DFT results

When UNi4Zn intermetallic in F-43m is calculated with r²SCAN, the theoretical density is 11.2 g/cm3.

When Cs3Cu2NpCl9 (cesium copper neptunium chloride) in C2/m is calculated with r2SCAN+rVV10, the E_form is -1.90 eV per atom.

When Y2RuAl intermetallic in P4/mmm is calculated with r²SCAN, the average imaginary part of the interband relative permittivity (800–2500 nm) is 16.

When C14H15BrO in P2_1 is calculated with r2SCAN+rVV10, the C11 is 16.1 GPa, the C12 is 7.1 GPa, the C13 is 10.5 GPa, the C22 is 19.6 GPa, the C23 is 9.7 GPa and the C33 is 30.6 GPa.